Simulation summary

r2SCAN predicts that Na2TlInO4 (space group P2/m) has a m*h,a of 2.4 m₀, a hole mass along the b-axis of 2.7 m₀ and an out-of-plane hole effective mass (⊥ ab) of 28 m₀. r2SCAN gives ordered YMg1.5Zn1.5 (space group #160) a calculated VBM–CBM gap of 0.00 eV. r2SCAN predicts that Ni3RhPt4 (space group #139) has a ratio of absorption cross-section to particle volume for a small sphere suspended in water at wavelengths of 400 to 700 nm of 11 μm²/μm³ and a ratio of absorption cross-section to particle volume for a small sphere suspended in water at wavelengths of 700 to 1350 nm of 2.6 μm²/μm³. r2SCAN predicts that Pd8Pt2Sn (space group #12) (remark: metallic, and in good metals electrons carry most of the heat) has a Pugh's ratio B/G of 3.93, a speed of sound (longitudinal) of 4.41 km/s, a sound velocity vT (shear mode) of 1.92 km/s, a Debye sound velocity vD of 2.17 km/s, a TD of 260 K and a minimum lattice thermal conductivity of 0.74 W/m·K. r2SCAN predicts that YbSe2 (space group P4/nmm) has a magnetization M of 0.21 μB per atom. r2SCAN gives Hf3Ni2AuZn3 (space group P-62m) a magnitude of CQ(Ni) of 26.6 MHz, a highest ν_NQR(Ni) of 13.3 MHz, a principal EFG component Vzz at the Zn site of -3.37 ×10²¹ V/m², an electric field gradient asymmetry η at the zinc nucleus of 0.83, a magnitude of CQ(Zn) of 9.94 MHz and a highest ν_NQR(Zn) of 2.70 MHz. r2SCAN+U predicts that MgFeSn2O6 (space group #1) has a hole effective mass at 21° from the b axis of 29 m₀. r2SCAN+U gives CoP4O12 (space group #15) a Bader volume averaged over Co sites of 7.4 Å³, a Bader volume averaged over P sites of 2.9 Å³ and a Bader volume averaged over O sites of 15.7 Å³.